Calculated properties

Ni2Ir2S5 in P-1
functional: r²SCAN+rVV10
calculated band gap: 0.16 eV

LaTmMn2C2 in P-4m2
functional: r2SCAN
remark: 4f levels left out
calculated band gap: 0.00 eV

Al2Te3 (aluminium telluride) in P2_1/c
functional: r²SCAN+rVV10
calculated band gap: 1.98 eV
measured: Al2Te3 (phase not stated): band gap = 2.4 eV

Co2Sb2Se5 in P2_1/m
functional: r²SCAN+rVV10
calculated band gap: 0.00 eV

ordered Rb3AsTe0.5Se1.5S2 in P2_1/m
functional: HSE06
calculated band gap: 2.56 eV

NaSi2N3 in Cmc21
functional: HSE06
calculated band gap: 5.76 eV

Au2ZrTiO5 in R-3m
functional: r²SCAN+U
calculated band gap: 0.27 eV

As2O3 (diarsenic trioxide) in P2_1
functional: HSE06+D3
calculated band gap: 4.59 eV
measured: As2O3 (phase not stated): band gap = 4.0 eV (approximate value)